DFT results

| Crystal | Space group | Case | Functional | Surface energy per unit area [J m-2] |
|---|---|---|---|---|
| PtGeTe(010) surface | Pca2_1, #29 | 6.3-Å-thick slab | r2SCAN | 0.48 |